1. Si4Ge3Sn (R3m), Ga substituting for Sn, 1 in 4: GGA-PBE substitution energy -0.20 eV